Computed values

In2GaAlP4 (Pc), neutral Al vacancy, 32-atom cell by r2SCAN (remark: doubtful: the moment doesn't fit the electron count, so bands are partly filled on this k-mesh) -> net spin moment of the cell 0.707 μB, largest spin moment on one atom 0.071 μB
CaMgGe (100) (Pnma), film thickness 7.4 Å by optB86b-vdW (remark: doubtful: it includes the strain energy of another functional's geometry) -> surface energy 0.98 J/m²
SrMgPtGa2 (Imm2) by r2SCAN -> formation energy -0.69 eV per atom
Li4CuCl5 (R3m) by r2SCAN -> formation energy -1.76 eV per atom
AgIn8 (I4/mmm) by PET-MAD-S 1.6 (machine-learned potential) -> elastic constant C44 1.97 GPa, Poisson's ratio (Hill average) 0.475, longitudinal speed of sound in a polycrystal 2.504 km/s, transverse speed of sound in a polycrystal 0.549 km/s, elastic Debye temperature 64.13 K
TaSn3S7Se (P3m1), Nb substituting for Ta, 1 in 4 by r2SCAN (remark: doubtful: it includes the strain energy of another functional's geometry) -> substitution energy -0.09 eV
TaWCN (P-6m2), v_W^{0} center (next to 6 C), simulation box of 32 atoms by r2SCAN -> mean outward shift of the defect site's first shell of neighbours 0.097 Å, largest shift of a host atom 0.181 Å
ordered Ge0.5Si0.5O2 (010) (Pc), film thickness 7.1 Å by HSE06@PBE -> theoretical smallest direct gap 5.001 eV